Simulation summary

Compound	Theory	Remark	Result
lone Mo adatom on the Cu-alloyed Al(111) surface, with Cu in 25% of top-layer sites	r²SCAN+rVV10	the adatom is metastable, as it's lower once it enters or rearranges the surface; the adatom is partly embedded, or the surface buckles under it; functionals disagree on its spin; the added element's arrangement is assumed	closest Cu separation at the energetically most favourable adsorption site 2.46 Å; height h at the preferred adsorption site, above the top atom of the clean surface 0.98 Å; adatom spin moment magnitude (Hirshfeld) at the preferred adsorption site 1.76 Bohr magnetons
lone Co adatom on the Zr-alloyed Cu(111) surface, with Zr in 25% of top-layer sites	r²SCAN+rVV10	the adatom is metastable, as it's lower once it enters or rearranges the surface; functionals disagree on its spin; the added element's arrangement is assumed	closest Cu separation at the energetically most favourable adsorption site 2.40 Å; height h at the preferred adsorption site, above the top atom of the clean surface 1.18 Å; Bader charge in the most favourable adsorption site -0.33 e; adatom spin moment magnitude (Hirshfeld) at the preferred adsorption site 2.04 Bohr magnetons